{"formula": "4H-carborundum", "case": "Nᵢ–Nᵢ, 4H polytype, charge +1, spin 1/2, about C1 symmetry, nucleus: Si with 2 N at 1.67 to 1.73 Å and 3 C at 1.79 to 2.24 Å, 1.67 Å from the atom with the most spin", "xc": "DD-PBE0 on HSE06 geometries", "remark": "this charge is never the stable one", "∫(ρ↑ − ρ↓) dV over the atom's Voronoi cell [electrons]": 0.009}
{"formula": "elemental silicon-I", "case": "Zn_Si–Cuᵢ, charge 0, spin 1/2, about Cs symmetry, nucleus: Si with 3 Si at 2.34 to 2.36 Å, 1 Zn at 2.42 Å and 1 Cu at 2.64 Å, 3.93 Å from the atom with the most spin", "xc": "DD-PBE0 on HSE06 geometries", "∫(ρ↑ − ρ↓) dV over the atom's Voronoi cell [electrons]": 0.005}
{"formula": "polar orthorhombic hafnium dioxide", "sg": "Pca2₁, #29", "case": "N_O center, charge +2, spin 1/2, on the O site with 3 Hf at a mean 2.10 Å, about C1 symmetry, nucleus: Hf with 6 O at 1.99 to 2.28 Å and 1 N at 2.10 Å, 2.1 Å from the atom with the most spin", "xc": "PBEsol on HSE06 geometries", "remark": "the electron may be partly the host's own", "∫(ρ↑ − ρ↓) dV over the atom's Voronoi cell [electrons]": 0.004}
{"formula": "β-Si3N4", "sg": "P63/m", "case": "interstitial Fe, charge +2, spin 2, about Ci symmetry, nucleus: Si with 4 N at 1.70 to 1.77 Å, 2.83 Å from the atom with the most spin, mean of 2 alike, the higher in isotropic coupling's size of 2 such", "xc": "PBEsol on HSE06 geometries", "∫(ρ↑ − ρ↓) dV over the atom's Voronoi cell [electrons]": -0.001}
{"formula": "alpha-quartz silicon dioxide", "sg": "P3₂21, #154", "case": "Fᵢ–Hᵢ, charge -1, spin 1/2, about C1 symmetry, nucleus: F with 1 Si at 1.70 Å, part of the defect, 2.55 Å from the atom with the most spin", "xc": "PBEsol on HSE06 geometries", "remark": "this charge is never the stable one", "∫(ρ↑ − ρ↓) dV over the atom's Voronoi cell [electrons]": 0.012}
{"formula": "monoclinic zirconium oxide", "sg": "P2₁/c, #14", "case": "As_O center, charge +2, spin 1/2, on the O site with 3 Zr at a mean 2.09 Å, about C1 symmetry, nucleus: Zr with 6 O at 2.05 to 2.21 Å and 1 As at 2.58 Å, 2.58 Å from the atom with the most spin", "xc": "PBEsol on HSE06 geometries", "remark": "this charge is never the stable one", "∫(ρ↑ − ρ↓) dV over the atom's Voronoi cell [electrons]": 0.061}